Calculated properties

compound & symmetry & case & method & result \\
\hline
NaCuO$_2$ & Cmcm & temperature: 300 & r2SCAN+U & lattice thermal conductivity along the most conductive direction at 300 K (BTE, r2SCAN+U) 32.86 W/(m·K); average κ$_L$ at 300 K without isotope scattering (r2SCAN+U, phonon BTE) 14.98 W/(m·K); four-phonon scattering fraction for heat-carrying modes at 300 K from the Boltzmann transport equation with r2SCAN+U 13.9 %; MFP above which phonons contribute half of κ$_L$ at 300 K from the Boltzmann transport equation with r²SCAN+U 16.9 nm; lattice thermal conductivity along the a axis at 300 K from the Boltzmann transport equation with r2SCAN+U 32.86 W/(m·K); r2SCAN+U phonon thermal conductivity in the b direction at 300 K from the Boltzmann transport equation 5.10 W/(m·K) \\
Zn$_2$Ni$_3$O$_8$ & C2/m & - & r2SCAN+U & shear modulus 57 GPa; elastic modulus (E) 153 GPa \\
Ca$_2$Sn$_2$Te$_3$Se & P2$_1$/m & - & r2SCAN+rVV10 & formation energy -1.2 eV per atom \\
Ag$_2$SiSeS$_2$ & Cmc2$_1$ & - & r2SCAN+rVV10 & shear modulus 13 GPa; elastic modulus (E) 37 GPa \\
LaCo$_4$Sn$_3$Sb$_9$ & R3 & - & perturbation theory (r2SCAN) & AMSET input high-frequency relative permittivity 33.5 \\
BiCuVO$_5$ & P2$_1$2$_1$2$_1$ & - & HSE06 hybrid DFT & computed min. direct gap 3.41 eV \\
MgIn$_2$SnO$_6$ & Ibca & - & HSE06 hybrid DFT & computed min. direct gap 3.19 eV; mass density 6.34 g/cm3; energy relative to competing phases 13 meV per atom \\
Cs$_2$HgSbCl$_6$ & Fm$\bar{3}$m & - & r2SCAN+rVV10, from the Fermi surface & average plasma frequency ω$_p$ 2.54 eV \\
La$_2$Y & P6$_3$/mmc & - & DFT (PBEsol) & volume per atom 33 Å3/atom \\
Sc3P2Te & P-3m1 & - & r2SCAN+rVV10 & shear modulus 64 GPa; elastic modulus (E) 156 GPa \\
Ag$_2$ZnSnS$_4$ & Pmn2$_1$ & - & HSE06 hybrid DFT & computed min. direct gap 1.50 eV \\
CsTlTi$_4$V$_6$O$_{24}$ & R$\bar{3}$ & temperature: 300 & HSE06 hybrid DFT & lattice thermal conductivity along the c axis at 300 K (BTE, HSE06) 1.50 W/(m·K) \\
MgSc$_5$Ti$_{13}$N$_{20}$ & P1 & - & r2SCAN meta-GGA & shear modulus 186 GPa; elastic modulus (E) 447 GPa \\
NbAu$_4$ & I4/m & - & r2SCAN meta-GGA & site magnetic moment (max.) 0.78 Bohr magnetons; magnetization 0.15 T; absolute spin polarisation at the Fermi level 44 %; min(E$_{non}$-FM) − E$_{FM}$ 35 meV per magnetic atom \\
MgNiMnF$_6$ & P2$_1$/c & - & r2SCAN+U & MFP above which phonons contribute half of κ$_L$ at 300 K from the Boltzmann transport equation with r²SCAN+U 28.0 nm; four-phonon scattering fraction for heat-carrying modes at 300 K from the Boltzmann transport equation with r2SCAN+U 6.1 % \\
Na$_6$Be$_3$(BO$_3$)$_4$ & R3c & - & r2SCAN meta-GGA & r2SCAN-calculated ε$_{inf}$ 2.28 \\